[HSE06] Cr₂Sn [I4/mmm]: calculated energy gap = 0.0 eV
[PBEsol] CuHg2ScSe4 [I-4] (remark: doubtful): average ε∞ = 10.96, orientationally averaged refractive index in the long-wavelength limit = 3.311
[SevenNet-0 (machine-learned potential)] YInSe₃ [R3c]: Voigt–Reuss–Hill shear modulus = 12.89 GPa, E_VRH = 35.79 GPa, single-crystal elastic constant C11 = 76.06 GPa, single-crystal elastic constant C12 = 52.19 GPa, single-crystal elastic constant C13 = 40.16 GPa, single-crystal elastic constant C33 = 67.40 GPa
[DD-RSH-CAM] CsCu₂BiCl₆ [R3̄], at 1 GPa: calculated minimum direct band gap = 5.719 eV
[r2SCAN] LaTi₂Si₄ [I4/mmm], lattice fixed to that of LaTi₂Ga₄: N(E) within ~0.2 eV of EF = 0.458 states/eV per atom
[HSE06] AgHg₂ScSe₃S [Cm], lattice fixed to that of AgHg₂GaSe₃S: calculated minimum direct band gap = 1.708 eV
[r2SCAN] Y₃Ag₄InO₈ [R3̄m] (remark: doubtful): hole conductivity effective mass (directional harmonic mean) = 3.218 m_0
[PET-OMAD-S (machine-learned potential)] ordered Ba₀.₅Ca₀.₅ [Pmmn]: formation energy per atom = 0.0 eV atom⁻¹